rev-vdW-DF2 gives an ordered monolayer of the alkene C12H7F17 (Si-H* + R-CH=CH2 → Si-CH2CH2R*, R = 1H,1H,2H,2H-perfluorodecyl) on hydrogen-terminated silicon (110) surface with a single hydrogen atom on every outermost silicon atom (2.39 × 10¹⁴ molecules/cm², 1 per cell) (remark: not checked against measurements) an energy of reaction per attached molecule starting from the unfunctionalised substrate and the gas (negative if downhill) of -2.05 eV and an area-normalised energy of reaction between the uncoated substrate and the vapour (negative when exothermic) of -4.9 eV/nm².

rev-vdW-DF2 gives an ordered monolayer of the phosphonic acid C12H24F3O3P (R-PO(OH)2 → RPO3H* + ½ H2, R = 12,12,12-trifluorododecyl) on adsorbate-free Rh(111) surface (4.02 × 10¹⁴ molecules/cm², 1 per cell) (remark: not checked against measurements) an energy of reaction per attached molecule starting from the unfunctionalised substrate and the gas (negative if downhill) of -2.44 eV, an area-normalised energy of reaction between the uncoated substrate and the vapour (negative when exothermic) of -9.8 eV/nm² and a φ (uncoated substrate) of 5.46 eV.

r2SCAN+rVV10 on rev-vdW-DF2 geometries predicts that an ordered monolayer of the aminosilane C6H17NSi (O-H* + R-SiMe2(NMe2) → O-SiMe2R* + HNMe2, R = ethyl) on 4H-SiC(0001) slab whose top Si atoms each carry one OH (2.04 × 10¹⁴ molecules/cm², 1 per cell) (remark: not checked against measurements; on the hexagonally stacked one of this polytype's two terraces) has an energy of reaction per attached molecule starting from the unfunctionalised substrate and the gas (negative if downhill) of -0.57 eV.

BEEF-vdW on rev-vdW-DF2 geometries predicts that an ordered monolayer of the aminosilane C22H49NSi (O-H* + R-SiMe2(NMe2) → O-SiMe2R* + HNMe2, R = octadecyl) on hydroxylated m-HfO2 (001) facet with 7.6 bridging OH groups per nm² (2.53 × 10¹⁴ molecules/cm², 2 per cell) (remark: not checked against measurements) has an energy of reaction per attached molecule starting from the unfunctionalised substrate and the gas (negative if downhill) of -1.75 eV.

r2SCAN+rVV10 on rev-vdW-DF2 geometries predicts that an ordered monolayer of the amine C12H27N (R-NH2 → RNH2*, R = dodecyl) on bare Pt(111) (3.75 molecules per nm², 1 per cell) (remark: not checked against measurements) has an energy of reaction per attached molecule starting from the unfunctionalised substrate and the gas (negative if downhill) of -2.24 eV and a φ (uncoated substrate) of 5.84 eV.

r2SCAN+rVV10 on rev-vdW-DF2 geometries gives an ordered monolayer of the amine C12H27N (R-NH2 → RNH2*, R = dodecyl) on pristine GaN(10-10) (2.43 × 10¹⁴ molecules/cm², 2 per cell) (remark: not checked against measurements; protons moved, so the layer isn't quite the equation's product) an energy of reaction per attached molecule starting from the unfunctionalised substrate and the gas (negative if downhill) of -2.99 eV.

r2SCAN+rVV10 on rev-vdW-DF2 geometries predicts that an ordered monolayer of the alkyne C12H5F17 (R-C≡CH → RCC* + ½ H2, R = 1H,1H,2H,2H-perfluorodecyl) on adsorbate-free Au(111) surface (2.29 × 10¹⁴ molecules/cm², 1 per cell) (remark: not checked against measurements; without the herringbone reconstruction) has an energy of reaction per attached molecule starting from the unfunctionalised substrate and the gas (negative if downhill) of -0.86 eV and a φ (uncoated substrate) of 5.29 eV.

rev-vdW-DF2 gives an ordered monolayer of the carboxylic acid C7H6O2 (R-COOH → RCOO* + H*, R = phenyl, H* on a surface anion) on pristine MgO(100) (3.79 × 10¹⁴ molecules/cm², 2 per cell) (remark: not checked against measurements) an energy of reaction per attached molecule starting from the unfunctionalised substrate and the gas (negative if downhill) of -1.79 eV and an area-normalised energy of reaction between the uncoated substrate and the vapour (negative when exothermic) of -6.8 eV/nm².

optB88-vdW on rev-vdW-DF2 geometries predicts that an ordered monolayer of the carboxylic acid C13H26O2 (R-COOH → RCOO* + ½ H2, R = dodecyl) on bare Re(0001) (4.36 molecules per nm², 2 per cell) (remark: not checked against measurements) has an energy of reaction per attached molecule starting from the unfunctionalised substrate and the gas (negative if downhill) of -2.85 eV.

optB88-vdW on rev-vdW-DF2 geometries gives an ordered monolayer of the phosphonic acid C4H11O3P (R-PO(OH)2 → RPO3H* + ½ H2, R = butyl) on clean tetragonal W2N(001) with the β-Mo2N structure (3.64 × 10¹⁴ molecules/cm², 2 per cell) (remark: not checked against measurements; the uncoated surface has a lower, rebuilt form) an energy of reaction per attached molecule starting from the unfunctionalised substrate and the gas (negative if downhill) of -3.97 eV.

BEEF-vdW on rev-vdW-DF2 geometries predicts that an ordered monolayer of the sulfonic acid C4H10O3S (R-SO3H → RSO3* + ½ H2, R = butyl) on bare TiN(100) (3.2 molecules per nm², 2 per cell) (remark: not checked against measurements) has an energy of reaction per attached molecule starting from the unfunctionalised substrate and the gas (negative if downhill) of -2.71 eV and a φ (uncoated substrate) of 3.15 eV.

r2SCAN+rVV10 on rev-vdW-DF2 geometries predicts that an ordered monolayer of the phosphonic acid C18H39O3P (R-PO(OH)2 → RPO3H* + H*, R = octadecyl, H* on a surface anion) on pristine RuO2(110) (2.55 × 10¹⁴ molecules/cm², 1 per cell) (remark: not checked against measurements; r2SCAN+rVV10's magnetism here may be an artefact; without spin, though the layer may be magnetic) has an energy of reaction per attached molecule starting from the unfunctionalised substrate and the gas (negative if downhill) of -5.24 eV.

r2SCAN+rVV10 on rev-vdW-DF2 geometries gives an ordered monolayer of the phosphonic acid C6H6F9O3P (R-PO(OH)2 → RPO3H* + ½ H2, R = 1H,1H,2H,2H-perfluorohexyl) on adsorbate-free Ag(111) surface (2.78 × 10¹⁴ molecules/cm², 1 per cell) (remark: not checked against measurements) an energy of reaction per attached molecule starting from the unfunctionalised substrate and the gas (negative if downhill) of -1.80 eV and a φ (uncoated substrate) of 4.53 eV.

optB88-vdW on rev-vdW-DF2 geometries gives an ordered monolayer of the thiol C11H22S (R-SH → RS* + ½ H2, R = undec-10-enyl) on adsorbate-free Ir(111) surface (5.24 × 10¹⁴ molecules/cm², 1 per cell) (remark: not checked against measurements; a thicker slab probably binds a little more strongly) an energy of reaction per attached molecule starting from the unfunctionalised substrate and the gas (negative if downhill) of -2.64 eV.

BEEF-vdW on rev-vdW-DF2 geometries predicts that an ordered monolayer of the alkyne C14H26 (R-C≡CH → RCC* + ½ H2, R = dodecyl) on pristine NiAl(110) (3.46 × 10¹⁴ molecules/cm², 2 per cell) (remark: not checked against measurements) has an energy of reaction per attached molecule starting from the unfunctionalised substrate and the gas (negative if downhill) of -1.38 eV and a φ (uncoated substrate) of 4.91 eV.

rev-vdW-DF2 predicts that an ordered monolayer of the amine C12H27N (R-NH2 → RNH2*, R = dodecyl) on adsorbate-free Ni(111) surface (5.5 × 10¹⁴ molecules/cm², 2 per cell) (remark: not checked against measurements) has an energy of reaction per attached molecule starting from the unfunctionalised substrate and the gas (negative if downhill) of -1.67 eV, an area-normalised energy of reaction between the uncoated substrate and the vapour (negative when exothermic) of -9.2 eV/nm² and a φ (uncoated substrate) of 5.37 eV.